Simulation summary

| Compound | Symmetry | Method | Remark | Energy relative to the composition-weighted average of GeS and GeSe in their P3m1 forms [meV atom⁻¹] |
|---|---|---|---|---|
| Ge<sub>4</sub>Se<sub>3</sub>S | Cm | HSE | doubtful: it includes the strain energy of another functional's geometry | 3.545 |